Relaxed structures from a DFT study of the aqueous cleavage of the V-O bond of VO(OH)2-OVO(OH)2 (a cluster model of V2O5) by water; 3 further explicit waters, hydrolysis

They can include metastable forms and fragments. Learned potentials proposed many of the starting structures.

The reactants' complex (12 H, 11 O and 2 V atoms, singlet), relaxed in B3LYP-D4 in a continuum of water:
25
pbc="F F F"
O -2.098 -0.222 2.289
V -0.551 -0.349 1.844
O -0.865 -2.082 0.822
O 0.331 -0.978 3.036
O 0.326 0.197 0.205
V 0.337 0.646 -1.423
O 1.89 2.803 1.119
O -1.148 0.727 -2.008
O 1.275 -0.614 -2.306
O -2.65 -1.565 -1.082
O -0.188 1.653 2.25
O 1.156 2.246 -1.53
O 1.299 -2.817 -0.525
H -1.57 -1.943 0.122
H 1.944 3.755 1.295
H -0.051 -2.403 0.328
H 0.635 2.087 1.861
H -2.291 -0.735 -1.455
H -3.519 -1.325 -0.723
H -0.249 1.916 3.182
H 1.368 -2.117 -1.212
H 0.958 -0.92 -3.174
H 0.762 2.961 -2.058
H 1.69 2.727 0.159
H 1.208 -3.648 -1.016

The reactants' complex (12 H, 11 O and 2 V atoms, singlet), relaxed in B3LYP-D4 in a continuum of water:
25
pbc="F F F"
O 0.42 3.215 1.78
V 0.733 1.647 1.578
O -0.818 0.613 2.013
O 1.925 1.179 2.568
O 1.143 1.288 -0.151
V 1.004 0.123 -1.453
O -1.545 0.353 -4.323
O -0.694 -0.081 -1.877
O 1.681 -1.446 -0.917
O 2.231 -1.629 1.854
O -2.524 0.474 0.114
O 1.799 0.641 -2.719
O -0.328 -1.787 2.714
H -1.556 0.594 1.292
H -1.027 0.096 -2.814
H -0.656 -0.355 2.337
H -2.946 1.326 -0.08
H 2.086 -1.586 0.885
H 2.331 -0.694 2.123
H -1.93 0.292 -0.654
H -0.348 -1.925 3.674
H 2.409 -1.854 -1.418
H -2.465 0.062 -4.437
H -1.557 1.299 -4.542
H 0.632 -1.844 2.452
